| compound | system | functional | remark | thermochemical onset at 0 K [eV] |
|---|---|---|---|---|
| HfF2⁺ + H + 2e⁻ channel in electron ionization of gaseous HfHF2 | - | PBE0-D3(BJ)//ωB97X-D3(BJ) | not checked against measurements | 10.56 |
| gas-phase dissociative ionization e⁻ + CuCp(NH3) → CuCp + NH3⁺ + 2 e⁻ | - | B2GP-PLYP-D3(BJ)//ωB97X-D3(BJ) | not checked against measurements | 11.56 |
| electron-impact fragmentation of SiO(OH) gas into the cation Si(OH)⁺ and the atomic anion O⁻ | - | B2GP-PLYP-D3(BJ)//ωB97X-D3(BJ) | not checked against measurements | 10.90 |
| gas-phase ion-pair formation e⁻ + TiCl4(NMe3) → TiCl3(NMe3)⁺ + Cl⁻ + e⁻ | - | ωB97M-V//ωB97X-D3(BJ) | not checked against measurements | 6.44 |
| the gas-phase dissociative ionization e⁻ + GaCl2(NEtMe) → GaCl2⁺ + NEtMe + 2 e⁻ | - | ωB97M-V//ωB97X-D3(BJ) | not checked against measurements | 11.23 |
| the gas-phase ion-pair formation e⁻ + AlMe2(iPr) → AlMe2⁺ + iPr⁻ + e⁻ | - | r2SCAN-D4//ωB97X-D3(BJ) | not checked against measurements | 9.41 |
| gas-phase GeCl⁺ production via e⁻ + GeCl(OH) → GeCl⁺ + OH + 2e⁻ | - | CCSD(T)//ωB97X-D3(BJ) | not checked against measurements | 11.86 |
| the gas-phase dissociative electron attachment e⁻ + ScMe2(OH) → ScMe(OH)⁻ + CH3 | - | r2SCAN-D4//ωB97X-D3(BJ) | not checked against measurements | 2.04 |
| gas-phase negative ion formation via e⁻ + IrHCl2 → IrHCl + Cl⁻ | - | PBE0-D3(BJ)//ωB97X-D3(BJ) | not checked against measurements | 0.34 |
| BH2⁻ + CO⁺ ion-pair channel of gas-phase BH2(CO) under electron impact | - | ωB97M-V//ωB97X-D3(BJ) | not checked against measurements; unsure, as CCSD(T) disagrees; a ground state's spin is unsure | 16.22 |
| gas-phase dissociative ionization e⁻ + OiPr → Me2CO + H⁺ + 2 e⁻ | parent molecule: isopropoxyl radical | ωB97M-V//ωB97X-D3(BJ) | not checked against measurements | 13.91 |
| the gas-phase ion-pair formation e⁻ + SnH2(OMe) → SnH(OMe)⁺ + H⁻ + e⁻ | - | B2GP-PLYP-D3(BJ)//ωB97X-D3(BJ) | not checked against measurements | 9.39 |
| gas-phase dissociative electron attachment e⁻ + OSiMe3 → Si(O)Me2⁻ + CH3 | parent molecule: trimethylsiloxyl radical | B2GP-PLYP-D3(BJ)//ωB97X-D3(BJ) | not checked against measurements | 0.63 |
| gas-phase dissociative electron attachment e⁻ + BH2(OtBu) → BH2 + OtBu⁻ | - | ωB97M-V//ωB97X-D3(BJ) | not checked against measurements | 4.28 |
| the gas-phase dissociative ionization e⁻ + ScCl2Br → ScCl2⁺ + Br + 2 e⁻ | - | B2GP-PLYP-D3(BJ)//ωB97X-D3(BJ) | not checked against measurements | 11.68 |
| appearance of Br⁺ from gaseous TeO2Br2 under electron impact (co-products: TeO2Br + 2 e⁻) | - | PBE0-D3(BJ)//ωB97X-D3(BJ) | not checked against measurements | 13.44 |
| SiH2Cl⁺ + Br + 2e⁻ channel in electron ionization of gaseous SiH2ClBr | - | r2SCAN-D4//ωB97X-D3(BJ) | not checked against measurements | 11.94 |
| the gas-phase dissociative electron attachment e⁻ + Nb(OEt)5 → Nb(OEt)4 + OEt⁻ | - | PBE0-D3(BJ)//ωB97X-D3(BJ) | not checked against measurements | 2.20 |
| Cl⁻ + SiCl2(OCH2CF3)⁺ (rearranged) ion-pair channel of gas-phase SiCl3(OCH2CF3) under electron impact | - | ωB97M-V//ωB97X-D3(BJ) | not checked against measurements | 7.81 |
| gas-phase dissociative electron attachment e⁻ + 1,3-C4F6 → CF2CFCFCF + F⁻ | parent molecule: hexafluoro-1,3-butadiene | B2GP-PLYP-D3(BJ)//ωB97X-D3(BJ) | not checked against measurements | 2.08 |
| the gas-phase dissociative ionization e⁻ + InH2I → InHI⁺ + H + 2 e⁻ | - | CCSD(T)//ωB97X-D3(BJ) | not checked against measurements | 9.93 |
| ion-pair dissociation channel e⁻ + In(O)H → InO⁺ + H⁻ + e⁻ (gas phase, cation as loosely bound fragments) | - | PBE0-D3(BJ)//ωB97X-D3(BJ) | not checked against measurements | 10.61 |
| S(OH)⁺ + O + 2e⁻ channel in electron ionization of gaseous SO(OH) | - | CCSD(T)//ωB97X-D3(BJ) | not checked against measurements | 14.32 |
| gas-phase dissociative ionization e⁻ + TiCpF2 → TiF2⁺ + Cp + 2 e⁻ | - | PBE0-D3(BJ)//ωB97X-D3(BJ) | not checked against measurements | 11.98 |
| gas-phase dissociative ionization e⁻ + SiCl(NMe2)2 → SiCl(NMe2) + NMe2⁺ + 2 e⁻ | - | B2GP-PLYP-D3(BJ)//ωB97X-D3(BJ) | not checked against measurements; a ground state's spin is unsure; the ion is taken intact, though it has a lower isomer | 10.77 |
| gas-phase negative ion formation via e⁻ + CF2ICF2I → CF2ICF2 + I⁻ | parent molecule: tetrafluoro-1,2-diiodoethane | CCSD(T)//ωB97X-D3(BJ) | not checked against measurements | -0.78 |
| gas-phase dissociative electron attachment e⁻ + 2-C4F6 → CF3CC + CF3⁻ | parent molecule: hexafluoro-2-butyne | r2SCAN-D4//ωB97X-D3(BJ) | not checked against measurements | 3.57 |
| gas-phase SiF⁺ production via e⁻ + SiF(NCO) → SiF⁺ + NCO + 2e⁻ | - | PBE0-D3(BJ)//ωB97X-D3(BJ) | not checked against measurements | 12.39 |
| gas-phase dissociative ionization e⁻ + Ta(NEt)H3 → TaH3⁺ + NEt + 2 e⁻ | - | CCSD(T)//ωB97X-D3(BJ) | not checked against measurements | 14.50 |
| appearance of Cl⁺ from gaseous FeCl2(CO) under electron impact (co-products: FeCl(CO) + 2 e⁻) | - | PBE0-D3(BJ)//ωB97X-D3(BJ) | not checked against measurements | 16.49 |
| electron-induced dipolar dissociation of gaseous Mo(CO)3(PF3) into Mo(CO)3⁺ and PF3⁻ | - | ωB97M-V//ωB97X-D3(BJ) | not checked against measurements; far from the other functionals | 9.48 |
| the gas-phase dissociative ionization e⁻ + CF3CHO → CF3 + HCO⁺ + 2 e⁻ | parent molecule: trifluoroacetaldehyde | ωB97M-V//ωB97X-D3(BJ) | - | 11.75 |